An ultrathin sheet of In3Ga3SeTe5 in No. 8 (2-layer) was studied in LDA (remark: doubtful), where its ionization potential equals 5.09 eV. Within SCAN+rVV10, the (100) surface plane of CsAuClF2 in No. 12 (9.4 Å thick film) is found to have an ionization potential of 6.09 eV. Within r2SCAN, the (010) surface plane of SiGe in No. 8 (H-terminated 3.9 Å slab) is found to have an ionization potential of 5.14 eV. Within rVV10, an ultrathin sheet of ZrSnSe4 in No. 36 (1-layer) is found to have an ionization potential of 5.19 eV. Within WC, a slab model of the (010) surface of CaPb2Te3 (t ≈ 10 Å, outermost Ca atoms replaced with Ba) is found to have an ionization potential of 4.11 eV. Within HSE06, the (0001) surface plane of Ag2ZrCl6 in No. 148 (5.8 Å thick film) is found to have an ionization potential of 8.07 eV. Within LDA, the (100) surface of Tl2HgSiSe4 in I-42m (11.9 Å film) is found to have an ionization potential of 5.49 eV. Within HSE12s, the (0001) surface plane of hexagonal YH3O3 in No. 176 (7.0 Å thick film) is found to have an ionization potential of 6.88 eV. Within HISS, a (001) film of Ni2PtF8 (about 8 Å thick (on the ordered crystal's own axes), with Br for the outermost F) is found to have an ionization potential of 7.65 eV. The (100) surface of YAgS2 in C2 (6.6 Å film) was studied in TASK, where its ionization potential equals 5.98 eV. Within LDA, the (11-20) surface plane of CsO3Cl in No. 160 (9.5 Å thick film) is found to have an ionization potential of 6.61 eV. The (010) surface of CuHgSI in Pna21 (8.3 Å film) was studied in r2SCAN+SOC, where its ionization potential equals 5.34 eV.